Simulation summary

crystal  symmetry  case  functional  V/N [A^3/atom]
CdGaSbS  R3m  +3% biaxial strain in the (11-20) plane  r2SCAN  28.3